Computed values

compound; symmetry; system; method; remark; principal ¹¹⁹Sn hyperfine coupling constant of smallest magnitude [MHz]; intermediate-magnitude principal value of the ¹¹⁹Sn hyperfine tensor [MHz]; largest-magnitude principal value of the ¹¹⁹Sn hyperfine tensor [MHz]
rutile SnO2; P42/mnm; Cr at the Sn position (Cr_Sn), charge +2, spin 1, about C2v symmetry, nucleus: Sn with 6 O at 2.02 to 2.21 Å, 4.08 Å from the atom with the most spin, mean of 2 alike; HSE06 hybrid DFT; the isotropic part lacks core polarization; 54.1; 56.9; 64.3